Q: What does optB88-vdW//r²SCAN+rVV10 give for the reaction Hf(NMe2)4 → Hf(NMe2)3* + NMe2* (Hf(NMe2)4 = tetrakis(dimethylamido)hafnium) at a full inhibitor layer of ethanol (bound by EtOH + OH* → C2H5O* + H2O; 3.4 per nm²), less one molecule per cell, on amorphous MoO3 with 4.1 OH/nm² (model of the native oxide on Mo) (1.46 nm² cell) (remark: not checked against measurements; a structure isn't fully relaxed; one patch of a glass that a learned potential made; other bonds change too)?
A: The reaction energy with the products still adsorbed, referenced to the separated reactants is -2.39 eV.

Q: What does HSE06-D3(BJ)//r²SCAN+rVV10 give for an inhibitor layer of butyl(dimethylamino)dimethylsilane (bound by SiMe2(nBu)(NMe2) + H* → SiC6H15* + C2H7N) on amorphous HfO2 with 6.7 OH per nm² (1.19 nm² cell) (remark: r2SCAN+rVV10 missed its lab check on layers' densities and losses; one patch of a glass that a learned potential made)?
A: The coverage-dependent reaction energy per added molecule (0 to 0.8 molecules per nm²) is -1.57 eV, the coverage-dependent reaction energy per added molecule (0.8 to 1.7 molecules per nm²) is -1.36 eV, the coverage-dependent reaction energy per added molecule (1.7 to 2.5 molecules per nm²) is -1.06 eV and the coverage-dependent reaction energy per added molecule (2.5 to 3.3 molecules per nm²) is -0.50 eV.